Calculated properties

DFT-PBE run on InLi2Nd in Fm-3m, cubic (remark: not the ground state) finished: net magnetization = 0.86 Bohr magnetons per atom